Simulation summary

| Crystal | Symmetry | Theory | Remark | Electron effective mass [electron masses] |
|---|---|---|---|---|
| TaSbO5 | Pmc2_1 | LAK | doubtful | 0.88 |